DFT results

magnesium diffusion along the Σ5 (210)[001] symmetric tilt grain boundary in fcc iridium by DFT (r2SCAN) (remark: this method missed its lab check) -> solute segregation energy from the preferred site in bulk iridium (negative for binding) -0.52 eV